{"formula": "NbSe2I2", "sg": "C2/m", "xc": "derived from AMSET without the carriers' screening of phonons (r2SCAN's bands fitted to HSE06's, with spin-orbit coupling), and from the phonons' Boltzmann equation (r2SCAN+rVV10)", "peak figure of merit with holes at 600 K for the lattice scaled from 300 K": 0.228}
{"formula": "InSr3P3", "sg": "No. 62", "xc": "derived from AMSET without the carriers' screening of phonons (r2SCAN's bands fitted to HSE06's, with spin-orbit coupling), and from the phonons' Boltzmann equation (r2SCAN+rVV10)", "peak figure of merit with holes at 600 K for the lattice scaled from 300 K": 0.143}
{"formula": "RbAs", "sg": "No. 19", "xc": "derived from AMSET without the carriers' screening of phonons (r2SCAN's bands fitted to HSE06's, with spin-orbit coupling), and from the phonons' Boltzmann equation (r2SCAN)", "peak figure of merit with holes at 600 K for the lattice scaled from 300 K": 0.676}
{"formula": "ordered ZnSe0.75S0.25", "sg": "No. 215", "case": "temperature: 600, bands: hse06, carriers: holes, doping: 19", "xc": "derived from AMSET without the carriers' screening of phonons (r2SCAN's bands fitted to HSE06's, with spin-orbit coupling), and from the phonons' Boltzmann equation (r2SCAN+rVV10)", "peak figure of merit with holes at 600 K for the lattice scaled from 300 K": 0.079}